Simulation summary

SrCeO3 (R-3)
functional: r²SCAN
K_0: 97 GPa
lab value: SrCeO3 (GdFeO3-type perovskite, Pnma): bulk modulus = 110 GPa (isothermal, from high-pressure compression)

monoclinic calcium gallate
functional: HSE
enthalpy of formation: -2.3 eV/atom

rhombohedral Ba6MgHf(BO3)6 (R-3, rhombohedral)
functional: BEEF-vdW
atomic volume: 14 Å3/atom

tetragonal HgBeTe2 (I-42d, tetragonal)
functional: HSE
atomic volume: 28 Å3/atom

double perovskite tricalcium tungstate
functional: derived from HSE06, and from the study of self-trapping (r2SCAN+rVV10, with the carrier's self-interaction removed), with any spin-orbit correction
calculated band gap (including any spin-orbit correction) minus the self-trapped electron level depth: 3.24 eV

double perovskite barium indium tantalate
functional: r²SCAN
self-trapping energy of the electron polaron: 0.62 eV
separation between the self-trapped electron level and the bottom of the conduction band: 1.58 eV
Ta-site electron polaron level below the conduction band edge: 1.58 eV

monoclinic Sc2InS4 (C2/m, monoclinic)
functional: r2SCANh
enthalpy of formation: -1.8 eV/atom

monoclinic NiRuS4 (P21/c, monoclinic), C_i center
functional: r²SCAN
remark: with the framework broken
binding energy of a single interstitial C atom: -4.32 eV